{"compound": "TaPt2", "space_group": "I4/mmm", "method": "SCAN", "density of states within about 0.2 eV of the Fermi energy [states/eV per atom]": 0.369, "avg. Fermi velocity vF [10⁵ m/s]": 5.565}
{"compound": "rhombohedral GaAl3N4", "space_group": "R3m", "method": "DFT (r2SCAN)", "lattice constant a [Å]": 3.113, "cell parameter along the c axis [Å]": 30.51, "density [g/cm3]": 4.023, "mean distance to the closest neighbouring atom [Å]": 1.894, "min. Ga–1NN distance [Å]": 1.927, "maximum first-shell bond length around gallium [Å]": 1.960}
{"compound": "triclinic TaMoW8", "space_group": "P-1", "method": "r2SCAN+SOC", "formation energy [eV/atom]": -0.05}
{"compound": "monoclinic TaW", "space_group": "P2_1/m", "method": "DFT (r2SCAN)", "cell volume per atom [Å³/atom]": 16.8}
{"compound": "orthorhombic NbTiSi", "space_group": "Fmmm", "method": "hybrid DFT (HSE06)", "computed energy gap [eV]": 0.00}
{"compound": "tetragonal Sc3Al", "space_group": "I4/mmm", "method": "AM05", "density of states within about 0.2 eV of the Fermi energy [states/eV per atom]": 1.346, "avg. Fermi velocity vF [10⁵ m/s]": 1.926}
{"compound": "ScGaAl2N4", "space_group": "Cmmm", "system": "+1% biaxial strain in the (100) plane", "method": "PET-OMat-S (machine-learned potential)", "energy difference ΔE with respect to the unstrained lattice [meV/atom]": 2.985, "half-trace of the in-plane stress tensor (compression negative) [GPa]": 4.990}
{"compound": "cubic zinc sulfide", "system": "+2.25% shear strain between [110] and [001]", "method": "DFT (r2SCAN)", "mean distance to the closest neighbouring atom [Å]": 2.327, "min. S–1NN distance [Å]": 2.327, "maximum first-shell bond length around sulfur [Å]": 2.341}
{"compound": "tetragonal ZrNb3C4", "space_group": "I4/mmm", "method": "DFT (PBEsol)", "bulk elastic modulus [GPa]": 299}
{"compound": "K2RhO2F", "space_group": "P-3m1", "method": "SevenNet-0 (machine-learned potential)", "formation energy [eV/atom]": -1.58}
{"compound": "CsRbCa2Sb2", "space_group": "P4mm", "method": "DFT (r2SCAN)", "computed minimum vertical band gap [eV]": 2.037}
{"compound": "TiCoSi", "space_group": "P4/nmm", "system": "at 10 GPa", "method": "DFT-LDA", "remark": "without LO-TO splitting", "ω_max(Γ) [cm-1]": 468}
{"compound": "orthorhombic Fe5Pt", "space_group": "Cmmm", "method": "PET-OMat-S (machine-learned potential)", "formation energy [eV/atom]": -0.06}
{"compound": "monoclinic InAl2NAs2", "space_group": "Cm", "method": "MS-B86bl", "cell volume per atom [Å³/atom]": 19.7}
{"compound": "orthorhombic Ta2Al", "space_group": "Fmmm", "method": "r2SCAN+SOC", "cell volume per atom [Å³/atom]": 17.2}
{"compound": "rhombohedral CaAl2P2", "space_group": "R-3m", "system": "on the lattice of CaAl2As2", "method": "N12-SX", "computed energy gap [eV]": 0.73}